A C atom (bonded to 3 H and N; one of 6 alike) of intact adsorbed ZrCp(NMe2)3 on hydroxylated m-HfO2(-111) slab with 2.3 singly coordinated and 2.3 bridge-bonded OH groups per nm² of surface (adsorbate coverage of 0.76 per nm²) was studied in HSE06 ΔSCF on r2SCAN+rVV10 geometries (remark: its lab check passed, but had no case like this), where its C 1s binding energy (referenced to the vacuum level of the adsorbate-free surface, calibrated to one measured line) equals 290.89 eV.
An isolated 0.64 nm thick (100) slab of TiN (#225) (3 layers of atoms, upper face decorated with ordered nitrogen adatoms at an areal density of 5.6 nm⁻²) was studied in PBEsol on rescaled r2SCAN geometries (remark: not checked against measurements), where its nitrogen adsorption energy ΔE_ads per adatom (referenced to ½ N2, negative if favorable, without zero-point correction) equals 1.15 eV.
An Al atom (bonded to 4 O at 1.69 to 1.82 Å; 1.2 Å into the amorphous Al2O3 from the interface) in a stack of amorphous Al2O3 film on amorphous Si3N4 was studied in r2SCAN ΔSCF on HSE06 geometries (remark: atoms' shifts narrowly missed their lab check; one small model of the interface; the frozen core made Al's shifts 12% off in test molecules), where its ΔBE(Al 2p) vs. the amorphous Al2O3 interior mean equals -0.98 eV.
Within DFT-r2SCAN, a Si dangling bond (backed by three C) near the interface of Al2O3 on 4H-SiC(0001) (0.8 Å into the 4H-SiC from interface 1, the Si face, (0001), of 4H-SiC against Al2O3, total charge 0, reaction: Si• + H2O → Si-OH + H) (remark: one path at one site in one model; an end point may not be fully relaxed; not checked against measurements) is found to have an initial-state energy on the reaction path, measured from the bare neutral dangling bond and isolated H2O of -0.17 eV.